First-principles data

r²SCAN predicts that CuPt3Ba2Si4 in P-4m2, tetragonal has a hyperbolic spectral bandwidth Δ(ħω) of 0.00 eV and an average interband contribution to Im(ε) in the 800–2500 nm range of 33. r²SCAN gives Cu6AuZn12 in R-3 a hyperbolic spectral bandwidth Δ(ħω) of 0.00 eV and an average interband contribution to Im(ε) in the 800–2500 nm range of 15. r²SCAN gives Pd4Sr3Ge4 in Immm, orthorhombic a hyperbolic spectral bandwidth Δ(ħω) of 0.00 eV and an average interband contribution to Im(ε) in the 800–2500 nm range of 30. r²SCAN gives Sr2Pt4GeSi3 in P-4m2 a hyperbolic spectral bandwidth Δ(ħω) of 0.00 eV and an average interband contribution to Im(ε) in the 800–2500 nm range of 38. r²SCAN predicts that In3PdCa2 in P6_3/mmc, hexagonal has a hyperbolic spectral bandwidth Δ(ħω) of 0.00 eV and an average interband contribution to Im(ε) in the 800–2500 nm range of 40. r²SCAN gives Ni2RuPtAl4 in R-3m a hyperbolic spectral bandwidth Δ(ħω) of 0.00 eV and an average interband contribution to Im(ε) in the 800–2500 nm range of 33. r²SCAN predicts that Ca2AuIn7 in P-4m2 has a hyperbolic spectral bandwidth Δ(ħω) of 0.02 eV and an average interband contribution to Im(ε) in the 800–2500 nm range of 31. r²SCAN gives BaZnInGa2 in Imm2 a hyperbolic spectral bandwidth Δ(ħω) of 0.00 eV and an average interband contribution to Im(ε) in the 800–2500 nm range of 22. r²SCAN gives ZnNb4 in C2/m, monoclinic a hyperbolic spectral bandwidth Δ(ħω) of 0.00 eV and an average interband contribution to Im(ε) in the 800–2500 nm range of 64. r²SCAN gives Sc3P2S in P-3m1, trigonal a hyperbolic spectral bandwidth Δ(ħω) of 0.00 eV and an average interband contribution to Im(ε) in the 800–2500 nm range of 5.3. r²SCAN predicts that YIn in Cmcm has a hyperbolic spectral bandwidth Δ(ħω) of 0.00 eV and an average interband contribution to Im(ε) in the 800–2500 nm range of 23. r²SCAN gives Ga2ZnAg4Mg2 in C2/m, monoclinic a hyperbolic spectral bandwidth Δ(ħω) of 0.00 eV and an average interband contribution to Im(ε) in the 800–2500 nm range of 65. r²SCAN gives SnPd4Mg2Y in R-3m, rhombohedral a hyperbolic spectral bandwidth Δ(ħω) of 0.00 eV and an average interband contribution to Im(ε) in the 800–2500 nm range of 36. r²SCAN+rVV10 gives ScY3La2Te6 in C2/m, monoclinic a hyperbolic spectral bandwidth Δ(ħω) of 0.00 eV and an average interband contribution to Im(ε) in the 800–2500 nm range of 7.2. r²SCAN predicts that Ga2Ir2ScLa in P-3m1, trigonal has a hyperbolic spectral bandwidth Δ(ħω) of 0.00 eV and an average interband contribution to Im(ε) in the 800–2500 nm range of 31. r²SCAN predicts that Mg2Pt8Sb in P4/mmm has a hyperbolic spectral bandwidth Δ(ħω) of 0.00 eV and an average interband contribution to Im(ε) in the 800–2500 nm range of 44.